DFT results

The (101) surface of Hf5Co4Pd in P4/mmm (9.2 Å film) was studied in LDA, where its magnetic moment per atom equals 0.1 μB per atom.
perovskite NaCoF<sub>3</sub> was studied in r2SCAN (remark: not the ground state), where its magnetic moment per atom equals 0.6 μB per atom.